Calculated properties

Within DFT (PBEsol), a Cd atom occupying a Ti lattice site (CdTi) in TiSn2O4 (space group P4_2/mbc, No. 135) (1 in 4) (remark: doubtful) is found to have a net magnetic moment of the simulation cell (spin only) of 0.329 μB and a maximum site-projected spin moment of 0.016 μB.

Within HSE06 hybrid DFT, a neutral Ta monovacancy (VTa) (next to 1 Cr, 9 Ta and 4 W) in CrWTa4 (space group P4/mmm, No. 123) (24-atom cell) is found to have a density of states within about 0.4 eV of the Fermi energy of 0.752 states/eV per atom, a spin polarization ratio near the Fermi energy of -15.18 %, a net magnetic moment of the simulation cell (spin only) of 3.708 μB and a maximum site-projected spin moment of 2.709 μB.

Within HISS, the Hf3Se4 (010) surface (space group C2/m, No. 12) (8.9 Å film) is found to have a density of states within about 0.2 eV of the Fermi energy of 0.384 states/eV per atom.

As measured, Mn (bcc) has a work function of 4.1 eV. Within vdW-DF3-opt1, the Mn (0001) surface (space group P6_3/mmc, No. 194) (9.9 Å film) is found to have a work function φ of 5.35 eV.